Calculated properties

LDA+U run on NaLaCu2I6 [R-3, rhombohedral] finished: calculated electronic band gap = 2.69 eV
HSE06+BSE run on NaTaF6 [Fm-3m, cubic] finished: binding energy E_bind of the lowest momentum-direct exciton = 4.619 eV, lowest dipole-allowed exciton energy = 4.788 eV, refractive index n at 589 nm with electron-hole interaction = 1.446